{"formula": "Mg3SnSe4", "sg": "I-42m", "xc": "DFT-PBEsol", "m_h* (harmonic average over directions) [m_0]": 0.712, "elastic modulus C11 [GPa]": 51.79, "elastic modulus C12 [GPa]": 39.91, "elastic modulus C13 [GPa]": 39.44, "elastic modulus C33 [GPa]": 48.47}
{"formula": "CsHg2TlTe2Se2", "sg": "C2, no. 5", "xc": "DFT-PBEsol", "cell volume per atom [Å^3/atom]": 36.9}
{"formula": "Ta2MoGa", "sg": "P4/mmm", "case": "Al substituting for Ga, 1 in 8", "xc": "BEEF-vdW", "substitutional energy [eV]": -0.06}
{"formula": "Mo5Al3", "sg": "I4/mcm, no. 140", "case": "(001) surface plane, 6.6 Å thick", "xc": "hybrid DFT (HSE06)", "density of states within about 0.2 eV of the Fermi energy [states/eV per atom]": 0.538}
{"formula": "TiAu3Zn3", "sg": "R-3", "xc": "hybrid DFT (HSE06)", "remark": "doubtful: it includes the strain energy of another functional's geometry", "heat of formation [eV/atom]": -0.23}
{"formula": "Bi2OS2", "sg": "C2/m, no. 12", "xc": "r²SCAN+D3(BJ)", "remark": "doubtful: it includes the strain energy of another functional's geometry", "heat of formation [eV/atom]": -0.76}
{"formula": "Hf2ZrN", "sg": "Cmmm, no. 65", "xc": "r²SCAN+SOC", "density of states within about 0.2 eV of the Fermi energy [states/eV per atom]": 0.421, "average band velocity magnitude at E_F [10⁵ m/s]": 4.217}
{"formula": "Mg4La2IrRh", "sg": "Amm2, no. 38", "case": "substitutional calcium on the magnesium site (next to 2 Ir, 5 La, 4 Mg and 1 Rh), 1/12 substitution", "xc": "DFT-PBEsol", "density of states within about 0.4 eV of the Fermi energy [states/eV per atom]": 0.645}
{"formula": "YMnCrSi2", "sg": "I-4m2, no. 119", "xc": "DFT-PBEsol", "density of states within about 0.4 eV of the Fermi energy [states/eV per atom]": 0.925, "maximum site-projected spin moment [μB]": 1.911}
{"formula": "Sc3PTe", "sg": "P-1", "case": "neutral Sc vacancy (site 1 of 3), 30-atom cell, from the pure elements", "xc": "hybrid DFT (HSE06)", "remark": "doubtful: it includes the strain energy of another functional's geometry", "E_f [eV]": 1.41}
{"formula": "NaAuGe", "sg": "Imm2, no. 44", "case": "substitutional palladium on the gold site, 1/8 substitution", "xc": "DFT-PBEsol", "density of states within about 0.4 eV of the Fermi energy [states/eV per atom]": 0.321}
{"formula": "Sr4Zn3Ga", "sg": "Pmm2", "xc": "MS1", "density of states within about 0.4 eV of the Fermi energy [states/eV per atom]": 0.781}
{"formula": "ScAlO3", "case": "(010) film, about 8 Å thick (on the ordered crystal's own axes), with Ga for the outermost Sc", "xc": "DFT-PBEsol", "ionisation energy [eV]": 6.41}
{"formula": "Mn4AuC2As", "sg": "P-6m2, no. 187", "xc": "HSE12s", "density of states within about 0.2 eV of the Fermi energy [states/eV per atom]": 0.364, "degree of spin polarisation around E_F [%]": 6.91, "maximum site-projected spin moment [μB]": 3.562}
{"formula": "CaLa5S8", "sg": "I-4", "case": "Zr substituting for La (site 1 of 2), 1 in 10", "xc": "mBEEF", "density of states within about 0.4 eV of the Fermi energy [states/eV per atom]": 0.285}
{"formula": "Mg2Pd9Au", "sg": "P4/mmm, no. 123", "xc": "DFT (r2SCAN)", "density of states within about 0.4 eV of the Fermi energy [states/eV per atom]": 0.805}
{"formula": "ordered Mg0.4Cd0.6S", "sg": "R-3m, no. 166", "case": "(11-20) surface plane, 5.6 Å thick", "xc": "r²SCAN+D4", "electron work function [eV]": 4.80}
{"formula": "tau-MnAl", "sg": "P4/mmm", "case": "As substituting for Al, 1 in 16", "xc": "MACE-MPA-0 (machine-learned potential)", "remark": "doubtful: it relaxed to a cell whose proportions differ from the given one's by over 8%", "substitutional energy [eV]": 0.70}
{"formula": "Rh2PtIn", "sg": "I4/mmm, no. 139", "case": "neutral vacancy on the indium sublattice, supercell of 32 atoms", "xc": "hybrid DFT (HSE06)", "density of states within about 0.4 eV of the Fermi energy [states/eV per atom]": 0.788}
{"formula": "Ag2GeTe3", "sg": "Cmc21", "case": "(110) surface, 6.6 Å film", "xc": "hybrid DFT (HSE06)", "avg. NN distance r_NN [angstrom]": 2.592, "slab thickness d between the centres of the outermost atoms [angstrom]": 5.007, "minimum atomic pair distance r_min [angstrom]": 2.490}
{"formula": "Mg2Zn2SeTe3", "sg": "Pm", "case": "Bi substituting for Se, 1 in 4", "xc": "hybrid DFT (HSE06)", "remark": "doubtful: it includes the strain energy of another functional's geometry", "substitutional energy [eV]": 2.69}
{"formula": "Sn4S3Se3Te2", "sg": "Pm, no. 6", "case": "neutral antisite tin on the tellurium sublattice (site 2 of 2), supercell of 24 atoms", "xc": "r²SCAN+D3(BJ)", "density of states within about 0.4 eV of the Fermi energy [states/eV per atom]": 0.221}
{"formula": "MgIn8", "sg": "I4/mmm, no. 139", "case": "(001) surface plane, 7.3 Å thick", "xc": "r²SCAN+SOC", "electron work function [eV]": 4.08}
{"formula": "Pd2AsTe", "sg": "P2_1/c, no. 14", "case": "(010) surface plane, 12.9 Å thick", "xc": "DFT-PBEsol", "electron work function [eV]": 4.93}
{"formula": "TiVZn4", "sg": "P4/mmm, no. 123", "case": "(110) surface plane, 3.8 Å thick", "xc": "hybrid DFT (HSE06)", "remark": "doubtful", "electron work function [eV]": 3.95}
{"formula": "PdNb2Te6", "sg": "C2/m, no. 12", "xc": "r²SCAN+D3(BJ)-ATM", "density of states within about 0.2 eV of the Fermi energy [states/eV per atom]": 0.282}
{"formula": "MgWO4", "sg": "I41/a", "xc": "DFT-PBEsol", "static relative permittivity": 21.6, "experimental value": "MgWO4 (P2/c): static permittivity = 18 (298 K, eps22 component, 5-500 kHz)"}
{"formula": "InGa4PAs4", "sg": "R3m, no. 160", "xc": "DFT (r2SCAN)", "heat of formation [eV/atom]": -0.42}
{"formula": "Fe2Co3Ge", "sg": "P-3m1, no. 164", "xc": "PET-OMat-S (machine-learned potential)", "minimum optical phonon frequency ω_min at the Γ point (imaginary modes negative) [1/cm]": 148.8}
{"formula": "MgFeIr2", "sg": "Fm-3m, no. 225", "case": "neutral vacancy on the iron sublattice, pure-element reservoirs, 32-atom supercell", "xc": "SevenNet-0 (machine-learned potential)", "E_f [eV]": 2.72}
{"formula": "barytocalcite BaCaC2O6", "case": "(010) surface plane, 7.8 Å thick", "xc": "BEEF-vdW", "ionisation energy [eV]": 5.83}
{"formula": "YScZnIn", "sg": "P4_2/mmc, no. 131", "xc": "PET-OMat-S (machine-learned potential)", "heat of formation [eV/atom]": -0.40}